Computed values

- ScGaO3 in R-3: HSE06 calculated band gap 6.2 eV
- CdAl2SnN4 in Pc: r²SCAN+rVV10 shear modulus 86 GPa, Young's modulus 222 GPa
- CaO3 in Aea2: RPA on RPBE's orbitals, for r²SCAN+rVV10's lowest face surface energy by the RPA 0.68 J/m²
- Ba3SnSeS3 in R3m, (11-23) slab: r2SCAN (remark: may be polar) surface energy 0.5 J/m²
- AuPO3 in P21/c: r2SCAN magnetic moment 0.0 μB per atom
- LiPt in R-3m: r2SCAN shear modulus 55 GPa, Young's modulus 143 GPa
- LaB3N4 in P-62c: r²SCAN+rVV10 magnetic moment 0.0 μB per atom
- LiMoO3 in R3c: r2SCAN density 4.90 g/cm³, energy above competing phases 68 meV/atom, cohesive energy 5.34 eV/atom, states at Fermi level 0.29 per eV per atom
- RbHf3TiN5 in P3m1: r2SCAN bulk modulus 166 GPa
- LaNiZn in Pnma: r2SCAN density 7.48 g/cm³, energy above competing phases 5 meV/atom, cohesive energy 3.71 eV/atom, states at Fermi level 0.69 per eV per atom
- Co8Si in I4/mmm: r2SCAN bulk modulus 202 GPa
- CuInMo3I8 in P-1: r²SCAN+rVV10 volume 33 Å³ per atom
- Hf4TaN4H in I4/m, (001) slab: PBEsol work function 3.0 eV
- Zr2Cd3 in R-3m: PBEsol magnetic moment 0.0 μB per atom
- La2CrO6 in C2/c: r2SCAN bulk modulus 109 GPa
- Dy2CF2 in R-3m: r²SCAN+rVV10 bulk modulus 60 GPa